First-principles data

crystal	symmetry	case	theory	remark	result
K3Ag2AuAs2	P2/c	-	PET-OMat-S (machine-learned potential)	-	compression modulus 22 GPa
Al<sub>2</sub>InLaO<sub>6</sub>	R32	-	PBEsol	doubtful	hole effective mass (harmonic mean over directions) 1.711 m₀
magnesium aluminate spinel	Fd-3m	[111] axis strained uniaxially by -1.5%	HSE06	doubtful: the k-mesh, or the interpolation on it, may be too coarse	onset of the high-absorption region (α ≥ 10/μm) 7.644 eV
Al<sub>2</sub>GaInN<sub>4</sub>	P3m1	-	GW (G₀W₀@HSE06)	-	calculated E<sub>g</sub>^dir 2.757 eV
Pd<sub>3</sub>Ni<sub>3</sub>Ta<sub>2</sub>Mg<sub>4</sub>	P4/mmm	-	PET-OMat-S (machine-learned potential)	-	lowest zone-center optical phonon frequency (negative if imaginary) 80.36 1/cm
Hg<sub>4</sub>CdSe<sub>2</sub>Te<sub>3</sub>	C2/m	at 3 GPa	r2SCAN	-	density of states within about 0.2 eV of the Fermi energy 0.435 states/eV per atom
Nb<sub>3</sub>Ta<sub>3</sub>Ti<sub>2</sub>	Immm	-	SevenNet-0 (machine-learned potential)	-	compression modulus 160 GPa
Cu<sub>3</sub>S<sub>2</sub>Se	R3m	-	LDA	-	density of states within about 0.2 eV of the Fermi energy 0.718 states/eV per atom
TiCu3Al2	P63/mmc	-	PBEsol+DMFT	-	largest local d moment surviving at long times in the paramagnet 0.254 Bohr magnetons; maximum instantaneous local moment of a d shell 1.695 Bohr magnetons; ratio of the quasiparticle effective mass to the band mass 1.158
SnLa	Pm-3m	-	r²SCAN+rVV10	-	formation energy per atom -0.75 eV/atom
W<sub>5</sub>Ge	Cmmm	-	SevenNet-l3i5 (machine-learned potential)	-	formation energy per atom 0.05 eV/atom
Hf8Ru3Ni	P4/mmm	-	PET-OMat-S (machine-learned potential)	-	elastic stiffness c44 55.87 GPa; Voigt-Reuss-Hill Poisson ratio ν<sub>VRH</sub> 0.314; polycrystalline P-wave velocity 4.087 km/s; aggregate shear-wave velocity V<sub>S</sub> 2.126 km/s; θ<sub>D</sub>^el 268.1 K
RuVTi<sub>2</sub>N<sub>4</sub>	P-6m2	-	r2SCAN	-	formation energy per atom -0.96 eV/atom
C<sub>12</sub>H<sub>8</sub>N<sub>2</sub>Te<sub>4</sub>	P-1	-	r²SCAN+D3(BJ)-ATM	-	formation energy per atom 0.21 eV/atom
Ca2N2Br	C2/c	+1% biaxial strain in the (010) plane	v2-sregTM	doubtful: the average over energy may be far from the value at the Fermi level itself, and can even change the other way	density of states within about 0.2 eV of the Fermi energy 0.389 states/eV per atom
Ni<sub>4</sub>PtMn<sub>3</sub>	I4/mmm	-	SevenNet-0 (machine-learned potential)	doubtful: it relaxed to a cell whose proportions differ from the given one's by over 8%	mean atomic volume 12.7 A^3/atom
AlInAg<sub>2</sub>Sc<sub>4</sub>	R-3m	-	PBEsol	-	calculated band gap E<sub>g</sub> 0.00 eV
AgK<sub>5</sub>O<sub>2</sub>Te	P4/mmm	-	HSE06	-	formation energy per atom -1.02 eV/atom
Sn<sub>3</sub>Se<sub>4</sub>Te<sub>2</sub>	P-6m2	-	rev-vdW-DF2	-	formation energy per atom -0.13 eV/atom
Ni<sub>2</sub>TeSe<sub>3</sub>	Pm	-	r²SCAN+D3(BJ)	-	mean atomic volume 19.0 A^3/atom
Zr<sub>2</sub>HfInN<sub>4</sub>	P2/m	-	r2SCAN	-	lowest zone-center optical phonon frequency (negative if imaginary) 71.23 1/cm
Al<sub>3</sub>Ni<sub>2</sub>Ru<sub>4</sub>Ti<sub>3</sub>	P-3m1	ordering with P-3m1 symmetry, 67% of pairs unlike	PET-OMat-S (machine-learned potential)	-	compression modulus 194 GPa
Ni<sub>5</sub>TiAs	P4/mmm	-	vdW-DF-C09	-	density of states within about 0.2 eV of the Fermi energy 0.460 states/eV per atom
GeTeF6	R-3	-	HSE06	-	CBM effective mass 0.36 m₀
ScHgCsF<sub>6</sub>	P312	-	SCAN0	-	calculated band gap E<sub>g</sub> 6.45 eV
Hf4TiC5	R-3m	-	r2SCAN	-	density of states within about 0.2 eV of the Fermi energy 0.128 states/eV per atom
W2VSnS8	P3m1	-	rMS-RPBEl	-	net magnetization 0.09 μ_B/atom
MoTi<sub>4</sub>CN<sub>2</sub>	P-6m2	-	r2SCAN	-	density 5.855 g cm⁻³; average nearest-neighbor distance 2.205 Å; a-axis length 2.966 Å; c-axis lattice parameter 12.19 Å; ⟨d⟩ from the Mo site to its 12 NNs 2.922 Å
Zn<sub>2</sub>Cd<sub>3</sub>S<sub>3</sub>Te<sub>2</sub>	I-4m2	-	PET-OMAD-S (machine-learned potential)	without LO-TO splitting	maximum zone-center phonon frequency (no LO-TO splitting) 280 1/cm
Fe<sub>2</sub>TaB<sub>4</sub>	Immm	-	MS-B86bl	-	density of states within about 0.2 eV of the Fermi energy 0.330 states/eV per atom; spin polarisation in the vicinity of the Fermi level -38.26 %; maximum atom-resolved spin moment 1.089 Bohr magnetons
SnIn<sub>2</sub>MgAs<sub>4</sub>	P1	-	r2SCAN	-	mean atomic volume 28.0 A^3/atom
Al<sub>5</sub>PtCo<sub>4</sub>	P4/mmm	-	MS-B86bl	doubtful: it includes the strain energy of another functional's geometry	formation energy per atom -0.71 eV/atom